Relaxed structures from a DFT study of Au at the coincidence interface of Ru(0001) with O-terminated α-quartz SiO2(0001)

They can include metastable forms and reference structures, such as a clean host or a free molecule. Learned potentials proposed many of the starting structures, and made any amorphous part.

A periodic cell (AuRu95), relaxed in r2SCAN:
96
Lattice="10.8164 0 0 -5.4082 9.3673 0 0 0 12.787" pbc="T T T"
Au -0.002 1.56 1.064
Ru 2.74 1.558 1.065
Ru 5.406 1.558 1.064
Ru 8.073 1.558 1.064
Ru -1.37 3.936 1.064
Ru 1.367 3.937 1.065
Ru 4.055 3.902 1.064
Ru 6.758 3.903 1.064
Ru -2.703 6.246 1.064
Ru -0.001 6.243 1.064
Ru 2.699 6.246 1.064
Ru 5.407 6.245 1.064
Ru -4.037 8.556 1.064
Ru -1.355 8.587 1.064
Ru 1.351 8.586 1.064
Ru 4.033 8.555 1.065
Ru 1.369 0.769 3.246
Ru 4.059 0.781 3.201
Ru 6.753 0.781 3.201
Ru 9.442 0.77 3.245
Ru -0.002 3.145 3.244
Ru 2.702 3.123 3.194
Ru 5.406 3.123 3.198
Ru 8.109 3.123 3.194
Ru -1.358 5.468 3.201
Ru 1.353 5.468 3.2
Ru 4.054 5.464 3.198
Ru 6.757 5.464 3.198
Ru -2.705 7.801 3.2
Ru -0.003 7.806 3.196
Ru 2.7 7.801 3.2
Ru 5.405 7.806 3.194
Ru -0.002 1.56 5.334
Ru 2.707 1.56 5.33
Ru 5.406 1.562 5.329
Ru 8.105 1.56 5.33
Ru -1.357 3.907 5.33
Ru 1.352 3.907 5.33
Ru 4.052 3.901 5.326
Ru 6.76 3.902 5.326
Ru -2.707 6.244 5.328
Ru -0.002 6.245 5.325
Ru 2.703 6.244 5.328
Ru 5.406 6.246 5.326
Ru -4.055 8.581 5.33
Ru -1.353 8.585 5.325
Ru 1.349 8.585 5.325
Ru 4.051 8.582 5.33
Ru 1.351 0.78 7.458
Ru 4.054 0.78 7.458
Ru 6.757 0.78 7.458
Ru 9.461 0.78 7.458
Ru -0.003 3.124 7.458
Ru 2.703 3.123 7.458
Ru 5.406 3.124 7.458
Ru 8.108 3.123 7.457
Ru -1.355 5.465 7.458
Ru 1.35 5.465 7.458
Ru 4.055 5.464 7.458
Ru 6.757 5.464 7.457
Ru -2.706 7.805 7.458
Ru -0.003 7.806 7.458
Ru 2.701 7.805 7.458
Ru 5.405 7.804 7.458
Ru -0.002 1.56 9.581
Ru 2.708 1.56 9.585
Ru 5.406 1.562 9.587
Ru 8.105 1.561 9.586
Ru -1.356 3.907 9.585
Ru 1.352 3.907 9.586
Ru 4.053 3.901 9.589
Ru 6.76 3.902 9.59
Ru -2.707 6.244 9.587
Ru -0.002 6.245 9.59
Ru 2.703 6.244 9.587
Ru 5.406 6.246 9.589
Ru -4.055 8.582 9.585
Ru -1.353 8.585 9.59
Ru 1.349 8.585 9.59
Ru 4.051 8.582 9.585
Ru 1.37 0.77 11.67
Ru 4.059 0.781 11.714
Ru 6.753 0.781 11.714
Ru 9.443 0.769 11.671
Ru -0.002 3.145 11.671
Ru 2.702 3.123 11.721
Ru 5.406 3.123 11.717
Ru 8.109 3.123 11.721
Ru -1.357 5.468 11.715
Ru 1.353 5.467 11.715
Ru 4.054 5.464 11.717
Ru 6.757 5.465 11.717
Ru -2.705 7.801 11.715
Ru -0.002 7.806 11.719
Ru 2.701 7.801 11.715
Ru 5.406 7.806 11.721

A periodic cell (AuRu96), relaxed in r2SCAN:
97
Lattice="10.8164 0 0 -5.4082 9.3673 0 0 0 12.787" pbc="T T T"
Ru 5.545 1.336 1.094
Ru 2.705 1.362 1.099
Ru 1.418 3.649 1.133
Ru 6.841 3.642 1.148
Ru 4.133 3.659 1.148
Ru 0.071 5.941 1.103
Ru -1.269 8.326 1.146
Ru 1.462 8.337 1.125
Ru 0.043 1.311 1.21
Ru 8.177 1.291 1.162
Ru -1.281 3.633 1.166
Ru -2.617 5.983 1.159
Ru 2.788 5.977 1.161
Ru 5.474 5.982 1.169
Ru -3.973 8.305 1.199
Ru 4.14 8.331 1.165
Ru 4.057 0.835 2.988
Ru 0.238 7.388 3.125
Ru 6.83 5.196 3.242
Ru -2.647 7.524 3.25
Ru 1.435 0.515 3.292
Ru 6.834 0.514 3.293
Ru 9.529 0.517 3.303
Ru 8.179 2.84 3.286
Ru 0.083 2.859 3.294
Ru 2.747 2.903 3.274
Ru 5.509 2.887 3.267
Ru -1.255 5.194 3.273
Ru 1.435 5.168 3.27
Ru 4.139 5.203 3.296
Ru 2.819 7.539 3.272
Ru 5.51 7.542 3.292
Ru -0.837 8.793 4.636
Ru -2.702 5.832 5.318
Ru 0.102 1.279 5.422
Ru 2.775 1.306 5.425
Ru 8.203 1.294 5.435
Ru -1.268 3.619 5.408
Ru 1.451 3.621 5.428
Ru 4.152 3.62 5.43
Ru 6.825 3.64 5.422
Ru 0.158 5.908 5.399
Ru 2.777 5.978 5.422
Ru 5.508 5.968 5.414
Ru -3.988 8.319 5.415
Ru 1.528 8.281 5.441
Ru 4.16 8.306 5.414
Ru 5.562 1.427 5.516
Ru -1.49 7.654 6.282
Ru 0.067 2.863 7.545
Ru 1.43 0.506 7.551
Ru 4.133 0.539 7.593
Ru 6.846 0.493 7.569
Ru 9.541 0.504 7.551
Ru 2.788 2.831 7.553
Ru 5.482 2.854 7.598
Ru 8.196 2.871 7.56
Ru -1.276 5.186 7.552
Ru 1.447 5.161 7.573
Ru 4.129 5.186 7.55
Ru 6.819 5.153 7.576
Ru 2.815 7.548 7.572
Ru 5.416 7.548 7.568
Ru 0.306 7.471 7.728
Ru -2.978 7.434 7.893
Ru 0.045 1.313 9.638
Ru 2.794 1.292 9.645
Ru 5.483 1.279 9.686
Ru 8.184 1.3 9.68
Ru -1.28 3.648 9.686
Ru 1.423 3.623 9.683
Ru 4.124 3.64 9.676
Ru 6.831 3.624 9.698
Ru 0.078 5.938 9.724
Ru 2.784 5.969 9.685
Ru 5.463 5.965 9.699
Ru -1.277 8.31 9.701
Ru 1.458 8.344 9.748
Ru 4.112 8.321 9.717
Ru -2.632 5.893 9.761
Ru -4.09 8.364 9.764
Au 1.393 0.539 11.823
Ru 4.16 0.518 11.813
Ru 6.839 0.531 11.807
Ru 9.492 0.524 11.822
Ru 0.042 2.89 11.812
Ru 2.797 2.907 11.799
Ru 5.475 2.869 11.803
Ru 8.19 2.854 11.817
Ru -1.286 5.184 11.83
Ru 1.438 5.191 11.812
Ru 4.128 5.198 11.817
Ru 6.818 5.195 11.831
Ru -2.621 7.513 11.819
Ru 0.076 7.538 11.817
Ru 2.788 7.531 11.821
Ru 5.444 7.497 11.838

A periodic cell (Ru96), relaxed in r2SCAN:
96
Lattice="10.8164 0 0 -5.4082 9.3673 0 0 0 12.787" pbc="T T T"
Ru 0.107 1.274 1.095
Ru 2.811 1.274 1.095
Ru 5.515 1.274 1.095
Ru 8.219 1.274 1.095
Ru -1.245 3.616 1.095
Ru 1.459 3.616 1.095
Ru 4.163 3.616 1.095
Ru 6.867 3.616 1.095
Ru -2.597 5.958 1.095
Ru 0.107 5.958 1.095
Ru 2.811 5.958 1.095
Ru 5.515 5.958 1.095
Ru -3.949 8.3 1.095
Ru -1.245 8.299 1.095
Ru 1.459 8.3 1.095
Ru 4.163 8.3 1.095
Ru 1.459 0.494 3.226
Ru 4.163 0.494 3.226
Ru 6.867 0.494 3.226
Ru 9.571 0.494 3.226
Ru 0.107 2.836 3.226
Ru 2.811 2.836 3.226
Ru 5.515 2.836 3.226
Ru 8.219 2.836 3.226
Ru -1.245 5.178 3.226
Ru 1.459 5.178 3.226
Ru 4.163 5.178 3.226
Ru 6.867 5.178 3.226
Ru -2.597 7.519 3.226
Ru 0.107 7.519 3.226
Ru 2.811 7.519 3.226
Ru 5.515 7.519 3.226
Ru 0.107 1.274 5.358
Ru 2.811 1.274 5.358
Ru 5.515 1.274 5.357
Ru 8.219 1.274 5.357
Ru -1.245 3.616 5.358
Ru 1.459 3.616 5.357
Ru 4.163 3.616 5.358
Ru 6.867 3.616 5.357
Ru -2.597 5.958 5.357
Ru 0.107 5.958 5.358
Ru 2.811 5.958 5.358
Ru 5.515 5.957 5.357
Ru -3.949 8.3 5.358
Ru -1.245 8.299 5.357
Ru 1.459 8.3 5.358
Ru 4.163 8.3 5.357
Ru 1.459 0.494 7.488
Ru 4.163 0.494 7.489
Ru 6.867 0.494 7.489
Ru 9.571 0.494 7.489
Ru 0.107 2.836 7.489
Ru 2.811 2.836 7.489
Ru 5.515 2.836 7.489
Ru 8.219 2.836 7.489
Ru -1.245 5.178 7.488
Ru 1.459 5.178 7.489
Ru 4.163 5.178 7.488
Ru 6.867 5.178 7.489
Ru -2.597 7.519 7.489
Ru 0.107 7.519 7.489
Ru 2.811 7.519 7.489
Ru 5.515 7.519 7.489
Ru 0.107 1.274 9.62
Ru 2.811 1.274 9.62
Ru 5.515 1.274 9.62
Ru 8.22 1.274 9.62
Ru -1.245 3.616 9.62
Ru 1.459 3.616 9.62
Ru 4.163 3.616 9.62
Ru 6.867 3.616 9.62
Ru -2.597 5.958 9.62
Ru 0.107 5.958 9.62
Ru 2.811 5.958 9.62
Ru 5.515 5.957 9.62
Ru -3.949 8.3 9.62
Ru -1.245 8.299 9.62
Ru 1.459 8.3 9.62
Ru 4.163 8.3 9.62
Ru 1.459 0.494 11.751
Ru 4.163 0.494 11.751
Ru 6.867 0.494 11.751
Ru 9.571 0.494 11.751
Ru 0.107 2.836 11.751
Ru 2.811 2.836 11.751
Ru 5.515 2.836 11.751
Ru 8.219 2.836 11.751
Ru -1.245 5.178 11.751
Ru 1.459 5.178 11.751
Ru 4.163 5.178 11.751
Ru 6.867 5.178 11.751
Ru -2.597 7.519 11.751
Ru 0.107 7.519 11.751
Ru 2.811 7.519 11.751
Ru 5.515 7.519 11.751

A periodic cell (AuO48Ru90Si20), relaxed in r2SCAN with the first 25 atoms held:
159
Lattice="9.4652 2.342 0 -6.7608 7.0261 0 0.3336 -0.0335 25.4261" pbc="T T T"
Si 2.09 1.326 21.896
Si 6.592 3.058 21.914
Si 3.557 6.033 21.892
Si -1.089 5.077 21.99
O 6.552 4.449 22.728
O 3.452 4.636 22.679
O 1.813 2.608 22.83
O -4.709 7.048 22.891
O 6.249 1.89 23.028
O -1.665 6.231 23.013
O 3.222 7.204 22.991
O -0.812 3.856 23.058
Ru -3.401 7.061 24.588
Ru -0.599 7.055 24.646
Ru 7.449 2.318 24.739
Ru -0.624 2.4 24.715
Ru 2.076 2.408 24.726
Ru 4.856 2.367 24.683
Ru -1.95 4.682 24.677
Ru 0.694 4.678 24.705
Ru 3.458 4.68 24.659
Ru 6.185 4.686 24.655
Ru 2.101 7.044 24.679
Ru -5.979 7.071 24.673
Ru 4.692 7.06 24.674
Ru 1.763 0.832 1.286
Ru -2.319 3.175 1.302
Ru 0.401 3.171 1.321
Ru 3.115 3.177 1.302
Ru 5.806 3.198 1.317
Ru 8.523 3.173 1.298
Ru -3.662 5.535 1.265
Ru -0.962 5.538 1.287
Ru 1.751 5.515 1.279
Ru 4.461 5.522 1.28
Ru -2.302 7.856 1.279
Ru 0.398 7.86 1.329
Ru 3.086 7.867 1.31
Ru -0.953 2.395 3.443
Ru 1.762 2.397 3.445
Ru 4.451 2.396 3.425
Ru 7.167 2.406 3.448
Ru -2.317 4.744 3.419
Ru 0.407 4.744 3.422
Ru 3.105 4.74 3.438
Ru 5.797 4.747 3.432
Ru -6.359 7.088 3.434
Ru -3.653 7.082 3.426
Ru -0.956 7.084 3.436
Ru 1.751 7.072 3.435
Ru 4.459 7.078 3.425
Ru 1.758 0.828 5.577
Ru -2.308 3.175 5.566
Ru 0.401 3.175 5.577
Ru 3.108 3.177 5.574
Ru 5.806 3.173 5.585
Ru 8.517 3.171 5.582
Ru -3.66 5.519 5.568
Ru -0.955 5.519 5.567
Ru 1.751 5.511 5.587
Ru 4.455 5.519 5.574
Ru -2.305 7.859 5.583
Ru 0.398 7.855 5.569
Ru 3.103 7.851 5.587
Ru -0.956 2.391 7.7
Ru 1.753 2.387 7.706
Ru 4.464 2.386 7.713
Ru 7.162 2.391 7.711
Ru -2.294 4.735 7.71
Ru 0.393 4.734 7.699
Ru 3.111 4.736 7.724
Ru 5.804 4.725 7.716
Ru -6.35 7.072 7.701
Ru -3.643 7.072 7.716
Ru -0.966 7.079 7.721
Ru 1.747 7.07 7.712
Ru 4.464 7.061 7.714
Ru 1.798 0.812 9.807
Ru -2.311 3.159 9.816
Ru 0.398 3.16 9.791
Ru 3.118 3.185 9.807
Ru 8.525 3.176 9.82
Ru 1.772 5.49 9.848
Ru 0.38 7.842 9.847
Ru 3.106 7.818 9.803
Ru 5.819 3.147 9.867
Ru -3.645 5.521 9.856
Ru -0.955 5.539 9.86
Ru 4.442 5.479 9.873
Ru -2.316 7.842 9.903
Ru 0.417 4.707 11.84
Ru -6.401 6.995 11.81
Ru 1.727 7.09 11.843
Ru -0.961 2.389 11.878
Ru 7.257 2.407 11.884
Ru 4.482 2.518 11.92
Ru -2.296 4.646 11.861
Ru 5.855 4.774 11.898
Ru 4.434 7.107 11.855
Ru -0.861 7.019 12.023
Au 1.748 2.281 12.085
Ru 3.048 4.711 12.121
Ru -3.675 6.901 12.062
O -2.224 8.035 13.39
O 8.884 2.15 13.587
O -3.051 3.665 13.556
O 1.545 4.664 13.622
O 3.993 3.453 13.733
O -4.577 5.759 13.71
O 0.429 6.999 13.664
O -0.887 2.369 13.853
Si -0.356 1.057 14.617
Si 4.483 2.18 14.617
Si -3.749 4.679 14.618
Si 1.02 5.837 14.638
O 1.183 1.312 15.067
O 5.945 2.555 15.154
O -2.615 5.422 15.497
O 2.221 6.477 15.491
O -0.026 5.152 15.646
O 4.799 6.147 15.612
O 3.597 1.653 15.846
O 8.372 2.976 15.996
Si 2.088 1.386 16.394
Si 6.887 2.59 16.466
Si -1.392 5.019 16.48
Si 3.44 6.092 16.471
O -1.556 3.517 17.043
O 3.235 4.61 17.067
O 0.05 8.154 17.127
O -4.759 7.042 17.232
O 1.656 2.584 17.392
O 6.45 3.709 17.55
O -1.38 6.032 17.735
O 3.494 7.113 17.704
Si -2.243 2.631 18.212
Si 2.362 3.811 18.171
Si -0.738 7.391 18.311
Si -5.46 6.137 18.375
O 4.822 1.258 18.885
O 1.232 4.751 18.85
O 6.1 5.842 18.969
O 2.681 9.154 19.009
O -1.12 2.148 19.272
O 3.307 3.31 19.368
O -4.342 5.85 19.516
O 0.332 7.107 19.483
Si 4.297 2.244 20.046
Si -0.424 0.93 20.077
Si 1.147 5.84 20.05
Si -3.57 4.576 20.152
O 2.618 6.214 20.578
O 0.959 1.385 20.749
O 5.523 3.042 20.709
O -2.117 4.938 20.764
O 3.535 1.379 21.172
O 8.041 2.751 21.238
O 0.361 5.328 21.359
O 5.048 6.313 21.362

A periodic cell (AuO48Ru90Si20), relaxed in r2SCAN with the first 25 atoms held:
159
Lattice="9.4652 2.342 0 -6.7608 7.0261 0 0.3336 -0.0335 25.4261" pbc="T T T"
Si 2.09 1.326 21.896
Si 6.592 3.058 21.914
Si 3.557 6.033 21.892
Si -1.089 5.077 21.99
O 6.552 4.449 22.728
O 3.452 4.636 22.679
O 1.813 2.608 22.83
O -4.709 7.048 22.891
O 6.249 1.89 23.028
O -1.665 6.231 23.013
O 3.222 7.204 22.991
O -0.812 3.856 23.058
Ru -3.401 7.061 24.588
Ru -0.599 7.055 24.646
Ru 7.449 2.318 24.739
Ru -0.624 2.4 24.715
Ru 2.076 2.408 24.726
Ru 4.856 2.367 24.683
Ru -1.95 4.682 24.677
Ru 0.694 4.678 24.705
Ru 3.458 4.68 24.659
Ru 6.185 4.686 24.655
Ru 2.101 7.044 24.679
Ru -5.979 7.071 24.673
Ru 4.692 7.06 24.674
Ru 1.757 0.832 1.289
Ru -2.325 3.177 1.302
Ru 0.395 3.176 1.325
Ru 3.109 3.179 1.306
Ru 5.8 3.2 1.312
Ru 8.514 3.175 1.295
Ru -3.667 5.538 1.264
Ru -0.969 5.54 1.285
Ru 1.746 5.519 1.279
Ru 4.455 5.526 1.279
Ru -2.308 7.858 1.278
Ru 0.393 7.863 1.325
Ru 3.079 7.872 1.311
Ru -0.972 2.4 3.442
Ru 1.748 2.401 3.431
Ru 4.439 2.401 3.428
Ru -2.332 4.747 3.421
Ru 3.091 4.747 3.436
Ru 0.39 4.752 3.425
Ru 5.784 4.753 3.429
Ru -6.373 7.094 3.433
Ru -3.665 7.089 3.433
Ru -0.97 7.091 3.426
Ru 1.736 7.081 3.431
Ru 4.445 7.086 3.427
Ru 7.149 2.41 3.458
Ru 1.739 0.839 5.575
Ru -2.332 3.183 5.581
Ru 0.38 3.186 5.568
Ru 3.085 3.185 5.571
Ru 5.78 3.183 5.583
Ru 8.493 3.182 5.569
Ru -3.683 5.53 5.569
Ru -0.979 5.525 5.568
Ru 1.73 5.523 5.57
Ru 4.432 5.534 5.572
Ru -2.327 7.868 5.583
Ru 0.373 7.864 5.568
Ru 3.083 7.869 5.593
Ru 0.383 0.069 7.702
Ru -0.983 2.403 7.696
Ru 1.724 2.395 7.71
Ru 4.423 2.394 7.722
Ru 7.128 2.403 7.713
Ru -2.331 4.741 7.708
Ru 0.357 4.744 7.706
Ru 3.079 4.748 7.717
Ru 5.769 4.739 7.701
Ru -3.677 7.096 7.732
Ru -0.995 7.089 7.697
Ru 1.72 7.093 7.698
Ru 4.429 7.086 7.718
Ru -2.348 3.157 9.831
Ru 0.348 3.17 9.813
Ru 5.759 3.163 9.832
Ru 8.475 3.189 9.8
Ru 1.723 5.521 9.813
Ru 4.4 5.524 9.849
Ru 0.342 7.855 9.797
Ru 3.06 7.868 9.819
Ru 1.755 0.829 9.873
Ru 3.081 3.199 9.85
Ru -3.685 5.542 9.854
Ru -1.005 5.551 9.851
Ru -2.34 7.862 9.912
Ru 0.374 4.704 11.803
Ru -6.411 7.049 11.845
Ru 1.671 7.075 11.845
Ru -0.944 2.422 11.895
Ru 1.694 2.425 11.85
Ru -2.328 4.652 11.863
Ru 2.968 4.754 11.907
Ru 5.725 4.827 11.908
Ru 4.418 7.132 11.856
Ru 4.352 2.537 11.97
Ru -0.895 7.016 12.02
Au 7.081 2.456 12.104
Ru -3.771 6.984 12.06
O -2.278 7.952 13.384
O -3.028 3.588 13.556
O 1.523 4.482 13.552
O -4.476 5.722 13.699
O 0.495 6.882 13.651
O 2.579 9.146 13.717
O -0.767 2.335 13.85
O 3.946 3.316 13.848
Si -3.658 4.649 14.62
Si 1.105 5.687 14.588
Si -0.174 1.081 14.669
Si 4.535 2.064 14.664
O 1.319 1.479 15.15
O 6.046 2.414 15.11
O -2.473 5.396 15.421
O 2.371 6.316 15.352
O 0.099 5.098 15.693
O 4.928 6.171 15.691
O 3.743 1.537 15.963
O 8.461 2.979 15.991
Si 6.97 2.573 16.433
Si 2.207 1.379 16.481
Si -1.303 5.016 16.475
Si 3.515 6.05 16.451
O -1.501 3.534 17.07
O 3.321 4.588 17.101
O -4.76 7 17.23
O 0.143 8.178 17.181
O 1.784 2.545 17.512
O 6.479 3.729 17.457
O -1.345 6.07 17.694
O 3.434 7.108 17.657
Si -2.224 2.618 18.189
Si 2.429 3.838 18.223
Si -0.722 7.421 18.311
Si -5.479 6.099 18.364
O 1.267 4.785 18.837
O 4.816 1.286 18.863
O 6.112 5.807 18.964
O 2.681 9.121 19.026
O -1.122 2.109 19.258
O 3.343 3.381 19.459
O -4.353 5.8 19.494
O 0.294 7.11 19.525
Si -0.419 0.909 20.082
Si 4.306 2.246 20.056
Si -3.565 4.545 20.144
Si 1.144 5.852 20.057
O 2.61 6.239 20.588
O 0.965 1.38 20.744
O 5.551 3.023 20.699
O -2.12 4.928 20.765
O 3.539 1.371 21.171
O 8.053 2.753 21.259
O 0.365 5.306 21.356
O 5.05 6.291 21.357

A periodic cell (AuO48Ru90Si20), relaxed in r2SCAN with the first 25 atoms held:
159
Lattice="9.4652 2.342 0 -6.7608 7.0261 0 0.3336 -0.0335 25.4261" pbc="T T T"
Si 2.09 1.326 21.896
Si 6.592 3.058 21.914
Si 3.557 6.033 21.892
Si -1.089 5.077 21.99
O 6.552 4.449 22.728
O 3.452 4.636 22.679
O 1.813 2.608 22.83
O -4.709 7.048 22.891
O 6.249 1.89 23.028
O -1.665 6.231 23.013
O 3.222 7.204 22.991
O -0.812 3.856 23.058
Ru -3.401 7.061 24.588
Ru -0.599 7.055 24.646
Ru 7.449 2.318 24.739
Ru -0.624 2.4 24.715
Ru 2.076 2.408 24.726
Ru 4.856 2.367 24.683
Ru -1.95 4.682 24.677
Ru 0.694 4.678 24.705
Ru 3.458 4.68 24.659
Ru 6.185 4.686 24.655
Ru 2.101 7.044 24.679
Ru -5.979 7.071 24.673
Ru 4.692 7.06 24.674
Ru 1.769 0.841 1.288
Ru -2.312 3.187 1.298
Ru 0.407 3.185 1.325
Ru 3.122 3.189 1.304
Ru 5.813 3.21 1.316
Ru 8.529 3.183 1.296
Ru -3.654 5.546 1.26
Ru -0.955 5.55 1.281
Ru 1.758 5.528 1.277
Ru 4.469 5.534 1.28
Ru -2.293 7.867 1.278
Ru 0.407 7.872 1.328
Ru 3.094 7.88 1.31
Ru 0.417 0.092 3.438
Ru -0.942 2.425 3.44
Ru 1.777 2.424 3.429
Ru 4.469 2.422 3.43
Ru 7.183 2.432 3.442
Ru -2.299 4.772 3.429
Ru 0.422 4.772 3.421
Ru 3.122 4.769 3.437
Ru 5.814 4.777 3.43
Ru -3.635 7.108 3.417
Ru -0.941 7.109 3.433
Ru 1.767 7.099 3.432
Ru 4.478 7.107 3.422
Ru 1.783 0.878 5.569
Ru -2.277 3.221 5.564
Ru 0.427 3.222 5.584
Ru 3.132 3.222 5.565
Ru 5.834 3.219 5.583
Ru 8.544 3.219 5.562
Ru -3.629 5.564 5.571
Ru -0.927 5.561 5.567
Ru 1.779 5.558 5.574
Ru 4.485 5.566 5.579
Ru -2.276 7.899 5.583
Ru 0.424 7.902 5.564
Ru 3.134 7.902 5.572
Ru 0.448 0.115 7.714
Ru 1.786 2.446 7.702
Ru -0.917 2.455 7.709
Ru 4.502 2.452 7.71
Ru 7.194 2.452 7.701
Ru -2.267 4.792 7.721
Ru 0.429 4.794 7.705
Ru 3.152 4.803 7.717
Ru 5.844 4.794 7.701
Ru -3.619 7.131 7.696
Ru -0.915 7.135 7.715
Ru 1.787 7.141 7.7
Ru 4.495 7.13 7.704
Ru 1.825 0.889 9.847
Ru -2.264 3.226 9.829
Ru 0.438 3.211 9.84
Ru 3.152 3.247 9.816
Ru 5.868 3.231 9.837
Ru 8.557 3.246 9.817
Ru -3.615 5.584 9.828
Ru -0.931 5.603 9.834
Ru 1.804 5.588 9.81
Ru -2.244 7.907 9.85
Ru 0.424 7.919 9.829
Ru 3.154 7.919 9.819
Ru 4.515 5.581 9.871
Ru 0.4 0.103 11.827
Ru 4.47 2.516 11.838
Ru 0.524 4.758 11.823
Ru 1.742 7.149 11.834
Ru -0.874 2.431 11.916
Ru 1.862 2.443 11.875
Ru 7.278 2.461 11.877
Ru 3.06 4.813 11.876
Ru 5.84 4.779 11.934
Ru -3.537 7.167 11.916
Ru 4.462 7.159 11.911
Au -2.215 4.784 12.122
Ru -0.896 7.226 12.155
O 8.75 2.165 13.509
O 3.527 2.604 13.647
O 1.687 4.594 13.585
O 0.557 6.919 13.633
O -2.254 7.262 13.738
O -0.881 2.4 13.878
O 5.83 4.935 13.858
O 4.482 7.231 13.855
Si -0.511 1.014 14.618
Si 1.038 5.696 14.615
Si 4.275 1.581 14.669
Si 5.436 6.247 14.728
O 1.021 1.114 15.107
O 5.624 2.284 15.219
O -2.748 4.759 15.251
O -0.151 5.007 15.45
O 2.13 6.304 15.628
O 8.096 2.892 15.891
O 3.424 1.188 15.982
O 4.669 5.694 16.032
Si -1.511 4.773 16.285
Si 1.894 0.978 16.449
Si 6.651 2.466 16.453
Si 3.215 5.768 16.701
O -1.492 3.365 17.084
O -5.076 6.557 17.107
O 2.75 4.306 17.167
O -0.04 8.081 17.218
O -1.626 5.971 17.384
O 6.321 3.633 17.527
O 1.496 2.08 17.573
O 3.31 6.725 17.984
Si 7.194 4.825 18.2
Si -0.657 6.978 18.209
Si 2.369 3.234 18.296
Si 3.859 8.162 18.442
O 0.595 6.176 18.822
O 3.725 2.59 18.859
O 6.132 5.724 19.009
O 2.617 8.926 19.132
O -1.154 1.944 19.236
O -1.445 7.652 19.441
O 1.566 3.91 19.526
O -4.355 5.722 19.475
Si -0.422 0.801 20.102
Si 4.524 1.888 20.054
Si 1.276 5.411 20.053
Si -3.55 4.49 20.152
O 2.624 6.122 20.577
O 0.969 1.294 20.738
O 5.539 2.973 20.694
O -2.104 4.874 20.764
O 3.544 1.352 21.207
O 8.06 2.714 21.315
O 0.331 5.439 21.358
O 5.058 6.298 21.39
